DFT results

- Ba2HfZrN4 in P4mm: DFT (r2SCAN) rms displacement along one axis at 0 K (Ba) 0.039 Å, rms displacement along one axis at 0 K (Hf) 0.028 Å, rms displacement along one axis at 0 K (Zr) 0.032 Å, rms displacement along one axis at 0 K (N) 0.061 Å
- MnNbS5 (manganese niobium sulfide) in P21/m: r2SCAN+rVV10 (remark: has imaginary modes) most imaginary phonon frequency -73 cm-1, highest phonon frequency 540 cm-1